PBE run on Si2GeO6 (C222, orthorhombic) finished: ΔEf = -2.38 eV atom⁻¹